Simulation summary

Task: estimate the r2SCAN+rVV10 result for the cesium palladium rhodium sulfide Cs$_2$Pd$_2$RhS$_4$ [No. 69].
Answer: V$_{zz}$ at the Cs nucleus -5.89 ×10²¹ V/m², quadrupole asymmetry parameter for cesium 0.10, abs(C$_Q$) for Cs 0.488 MHz, highest pure quadrupole resonance frequency of cesium 0.105 MHz, V$_{zz}$ at the Rh nucleus -17.0 ×10²¹ V/m² and quadrupole asymmetry parameter for rhodium 0.19

Q: What does r2SCAN+rVV10 give for the calcium bismuth sulfide CaBi$_2$S$_4$ [No. 63]?
A: The V$_{zz}$ at the Ca nucleus is 2.77 ×10²¹ V/m², the quadrupole asymmetry parameter for calcium is 0.52, the abs(C$_Q$) for Ca is 2.73 MHz, the highest pure quadrupole resonance frequency of calcium is 0.568 MHz, the V$_{zz}$ at the Bi nucleus is -10.2 ×10²¹ V/m² and the quadrupole asymmetry parameter for bismuth is 0.23.

Task: estimate the r2SCAN+rVV10 result for Tl2Pb3CeSe6 [C2/m, No. 12].
Answer: V$_{zz}$ at the Tl nucleus 2.30 ×10²¹ V/m² and quadrupole asymmetry parameter for thallium 0.81

Q: What does r2SCAN+rVV10 give for NiVSe3 [Ama2]?
A: The V$_{zz}$ at the Ni nucleus is -2.75 ×10²¹ V/m², the quadrupole asymmetry parameter for nickel is 0.36, the abs(C$_Q$) for Ni is 10.8 MHz, the highest pure quadrupole resonance frequency of nickel is 5.51 MHz, the V$_{zz}$ at the V nucleus is -1.17 ×10²¹ V/m² and the quadrupole asymmetry parameter for vanadium is 0.70.

Task: estimate the r2SCAN result for the Sr-Pd-Au-Al compound Sr$_2$Pd$_3$AuAl$_4$ [No. 115].
Answer: V$_{zz}$ at the Sr nucleus 1.56 ×10²¹ V/m², quadrupole asymmetry parameter for strontium 0.34, abs(C$_Q$) for Sr 11.5 MHz and highest pure quadrupole resonance frequency of strontium 1.90 MHz

Q: What does r2SCAN give for stannite ZnCu$_2$SiS$_4$ [No. 121]?
A: The V$_{zz}$ at the Cu nucleus is -1.84 ×10²¹ V/m², the quadrupole asymmetry parameter for copper is 0.00, the abs(C$_Q$) for Cu is 9.79 MHz, the highest pure quadrupole resonance frequency of copper is 4.89 MHz, the V$_{zz}$ at the Zn nucleus is 3.33 ×10²¹ V/m² and the quadrupole asymmetry parameter for zinc is 0.00.

Task: estimate the r2SCAN result for the Ca-Au-Zn compound CaAu$_5$Zn [No. 119].
Answer: V$_{zz}$ at the Ca nucleus 0.22 ×10²¹ V/m², quadrupole asymmetry parameter for calcium 0.00, abs(C$_Q$) for Ca 0.218 MHz, highest pure quadrupole resonance frequency of calcium 0.047 MHz, V$_{zz}$ at the Zn nucleus -4.14 ×10²¹ V/m² and quadrupole asymmetry parameter for zinc 0.00

Q: What does r2SCAN give for YZrGa4 [Immm]?
A: The V$_{zz}$ at the Y nucleus is -0.79 ×10²¹ V/m², the quadrupole asymmetry parameter for yttrium is 0.82, the V$_{zz}$ at the Zr nucleus is 0.28 ×10²¹ V/m², the quadrupole asymmetry parameter for zirconium is 0.44, the abs(C$_Q$) for Zr is 1.20 MHz and the highest pure quadrupole resonance frequency of zirconium is 0.347 MHz.

Q: What does r2SCAN+rVV10 give for C$_{13}$H$_{11}$ClO$_3$ [No. 4]?
A: The V$_{zz}$ at the Cl nucleus is 34.3 ×10²¹ V/m², the quadrupole asymmetry parameter for chlorine is 0.12, the abs(C$_Q$) for Cl is 67.8 MHz and the highest pure quadrupole resonance frequency of chlorine is 34.0 MHz.

Task: estimate the r2SCAN+U result for the barium chromium fluoride Ba$_2$CrF$_6$ [No. 64].
Answer: V$_{zz}$ at the Ba nucleus 4.79 ×10²¹ V/m², quadrupole asymmetry parameter for barium 0.62, abs(C$_Q$) for Ba 27.3 MHz, highest pure quadrupole resonance frequency of barium 14.5 MHz, V$_{zz}$ at the Cr nucleus -2.34 ×10²¹ V/m² and quadrupole asymmetry parameter for chromium 0.38

Q: What does r2SCAN give for the calcium zinc nitride Ca$_2$ZnN [No. 63]?
A: The V$_{zz}$ at the Zn nucleus is -6.44 ×10²¹ V/m², the quadrupole asymmetry parameter for zinc is 0.17, the abs(C$_Q$) for Zn is 19.0 MHz, the highest pure quadrupole resonance frequency of zinc is 5.66 MHz, the V$_{zz}$ at the N nucleus is -1.00 ×10²¹ V/m² and the quadrupole asymmetry parameter for nitrogen is 0.99.

Task: estimate the r2SCAN+rVV10 result for the cesium magnesium iodide CsMgI$_3$ [No. 194].
Answer: V$_{zz}$ at the Cs nucleus 2.58 ×10²¹ V/m², quadrupole asymmetry parameter for cesium 0.00, abs(C$_Q$) for Cs 0.214 MHz, highest pure quadrupole resonance frequency of cesium 0.046 MHz, V$_{zz}$ at the Mg nucleus -0.083 ×10²¹ V/m² and quadrupole asymmetry parameter for magnesium 0.03

Q: What does r2SCAN give for LaFeSiN [P4/nmm]?
A: The V$_{zz}$ at the Si nucleus is -0.97 ×10²¹ V/m², the quadrupole asymmetry parameter for silicon is 0.00, the V$_{zz}$ at the N nucleus is 0.34 ×10²¹ V/m², the quadrupole asymmetry parameter for nitrogen is 0.00, the abs(C$_Q$) for N is 0.170 MHz and the highest pure quadrupole resonance frequency of nitrogen is 0.127 MHz.

Q: What does r2SCAN give for the sodium cerium vanadium selenide Na$_3$CeV$_2$Se$_6$ [No. 12]?
A: The V$_{zz}$ at the V nucleus is -2.54 ×10²¹ V/m², the quadrupole asymmetry parameter for vanadium is 0.51, the abs(C$_Q$) for V is 3.20 MHz and the highest pure quadrupole resonance frequency of vanadium is 0.667 MHz.

Q: What does r2SCAN give for Rh3Zn2Si [Cmmm]?
A: The V$_{zz}$ at the Si nucleus is -0.42 ×10²¹ V/m² and the quadrupole asymmetry parameter for silicon is 0.62.

Task: estimate the r2SCAN result for Y$_2$Se$_3$O$_9$ [No. 176].
Answer: V$_{zz}$ at the Y nucleus -1.53 ×10²¹ V/m², quadrupole asymmetry parameter for yttrium 0.00, V$_{zz}$ at the Se nucleus -36.5 ×10²¹ V/m² and quadrupole asymmetry parameter for selenium 0.04

Q: What does r2SCAN+U give for LiCeF4 [I41/a]?
A: The V$_{zz}$ at the Li nucleus is 0.095 ×10²¹ V/m², the quadrupole asymmetry parameter for lithium is 0.00, the abs(C$_Q$) for Li is 0.092 MHz, the highest pure quadrupole resonance frequency of lithium is 0.046 MHz, the V$_{zz}$ at the F nucleus is -2.57 ×10²¹ V/m² and the quadrupole asymmetry parameter for fluorine is 0.09.

Task: estimate the r2SCAN+U result for the sodium titanium chloride Na$_2$Ti$_3$Cl$_8$ [No. 12].
Answer: V$_{zz}$ at the Na nucleus -0.46 ×10²¹ V/m², quadrupole asymmetry parameter for sodium 0.13, abs(C$_Q$) for Na 1.16 MHz and highest pure quadrupole resonance frequency of sodium 0.583 MHz

Q: What does r2SCAN give for the Sr-Tl compound SrTl$_2$ [No. 194]?
A: The V$_{zz}$ at the Sr nucleus is 0.47 ×10²¹ V/m², the quadrupole asymmetry parameter for strontium is 0.00, the abs(C$_Q$) for Sr is 3.44 MHz, the highest pure quadrupole resonance frequency of strontium is 0.573 MHz, the V$_{zz}$ at the Tl nucleus is 9.39 ×10²¹ V/m² and the quadrupole asymmetry parameter for thallium is 0.00.

Task: estimate the r2SCAN result for the lutetium tin oxide Lu$_5$Sn$_3$O [No. 140].
Answer: V$_{zz}$ at the O nucleus -0.07 ×10²¹ V/m², quadrupole asymmetry parameter for oxygen 0.00, abs(C$_Q$) for O 0.042 MHz and highest pure quadrupole resonance frequency of oxygen 0.013 MHz

Task: estimate the r2SCAN+rVV10 result for C15H14N2O3 [C2/c].
Answer: V$_{zz}$ at the N nucleus -7.24 ×10²¹ V/m², quadrupole asymmetry parameter for nitrogen 0.04, abs(C$_Q$) for N 3.58 MHz and highest pure quadrupole resonance frequency of nitrogen 2.72 MHz

Q: What does r2SCAN+rVV10 give for the silver telluride AgTe$_2$ [No. 194]?
A: The V$_{zz}$ at the Ag nucleus is -0.32 ×10²¹ V/m², the quadrupole asymmetry parameter for silver is 0.00, the V$_{zz}$ at the Te nucleus is 47.7 ×10²¹ V/m² and the quadrupole asymmetry parameter for tellurium is 0.00.

Task: estimate the r2SCAN+rVV10 result for Pb2AsAt [R-3m].
Answer: V$_{zz}$ at the At nucleus 39.1 ×10²¹ V/m² and quadrupole asymmetry parameter for astatine 0.00

Task: estimate the r2SCAN+rVV10 result for C$_8$H$_{10}$BLiO$_{10}$ [No. 2].
Answer: V$_{zz}$ at the Li nucleus 0.076 ×10²¹ V/m², quadrupole asymmetry parameter for lithium 0.10, abs(C$_Q$) for Li 0.073 MHz, highest pure quadrupole resonance frequency of lithium 0.037 MHz, V$_{zz}$ at the B nucleus -0.50 ×10²¹ V/m² and quadrupole asymmetry parameter for boron 0.39